Computed values

* Ga₂GeTe in I-42d, #122: HSE06 calculated minimum direct band gap 1.12 eV, calculated electronic band gap Eg with SOC included 0.93 eV
* Zr₃HfN₂ in P-3m1, #164: r2SCAN surface energy of the easiest face's energetically favored termination at the upper limit of the N chemical potential 1.62 J m-2, WF of the most easily formed facet in its most stable termination at the nitrogen-rich chemical potential limit 3.47 eV
* CdAg₂GeTeS₃ in Cm, #8, (001) facet: r2SCAN+rVV10 γ_surf 0.42 J m-2
* Cd2OSe in I-42d, interstitial Cu: the study of a defect (r2SCAN, against HSE06's band edges) ΔHf of the defect at EF = E_VBM + Eg/2 in its most favorable growth limit 0.21 eV, energy to form the interstitial from its elemental reservoir at a mid-gap Fermi level 0.21 eV
* Ca2Zn3Ga5 in Ibam: r2SCAN+rVV10 K0 68 GPa
* Zn₃CdS₄ in P-43m, #215, nitrogen interstitial defect: r2SCAN, against HSE06's band edges donor level below the CBM 1.71 eV, acceptor level above the VBM 2.28 eV, deepest defect level measured from the nearest band edge 1.23 eV
* Be₂CdSe₃ in Fdd2, #43: r2SCAN+rVV10, averaged at 300 K ⟨mh*⟩ 0.71 m0
* NaBC in P6₃/mmc, #194: HSE06 calculated minimum direct band gap 1.97 eV
* ZnSiAsP in I212121: HSE06 calculated E_gap 1.79 eV
* yttrium oxytelluride in I4/mmm, #139: HSE06 calculated E_gap 1.64 eV
* SnHgCu₂Te₂Se₂ in C2, #5: r2SCAN+rVV10 elongation of the Wulff polyhedron 1.02, particle flatness (Wulff model) 1.114, surface energy weighted by Wulff facet area fractions 0.47 J m-2, formation energy of a 5 nm nanoparticle -0.135 eV per atom, sphericity Ψ of the equilibrium particle shape 0.95
* MgK₂Te₂ in Ibam, #72: HSE06 calculated E_gap 3.17 eV
* Fe₄LuB in P6/mmm, #191, (11-22) facet: r2SCAN γ_surf 2.30 J m-2
* silver indium telluride in I-42d, #122, (110) facet: RPBE (remark: on (110), C next to In, O to In and Te) RPBE activation energy for CO₂ dissociation from the gas phase 2.811 eV, DFT-RPBE transition state energy for dissociative chemisorption of CO₂ 2.81 eV
* Sr₂CuB₂O₆ in P2₁/c, #14, (20-1) facet: r2SCAN+U ionization potential 4.64 eV
* NaCl-type magnesium selenide, thallium at the magnesium position: the study of a defect (r2SCAN, against HSE06's band edges) ΔHf of the defect at EF = E_VBM + Eg/2 in its most favorable growth limit 1.10 eV
* V₂SiO₅ in I4₁/amd, #141, element: Cu: HSE06 avg. E_bind per interstitial Cu atom -2.39 eV, volumetric swelling on copper uptake 9.7 %, calculated Eg after Cu filling 0.27 eV
* GaInTe in P2₁/m, #11: HSE06 calculated E_gap 0.00 eV
* BiGeTe₃ in P-31m, #162: r2SCAN ΔEf -0.20 eV per atom
* Ni13Ir3 in Amm2: r2SCAN largest atomic magnetic moment 0.95 μ_B, magnetization 0.77 T, modulus of the electron spin polarization P(EF) 56 %, magnetic energy difference ΔE = E_other − EFM (lowest-energy other order) 53 meV per magnetic atom
* Bi₂CaTe₄ in R-3m, #166: r2SCAN density 6.44 g/cc, energy above the convex hull of competing phases 23 meV/atom, crystal binding energy relative to isolated atoms 2.97 eV per atom
* Al₁₁Sr₈SbO₂₄Se₂ in P-4, #81, (211) facet: r2SCAN γ_surf 1.09 J m-2
* Ti2Si3 in Pmmn, (113) surface: r2SCAN work function φ 4.23 eV
* magnesium selenate in Cmcm, #63: mBJ calculated TB-mBJ direct–fundamental bandgap difference ΔEg 0.08 eV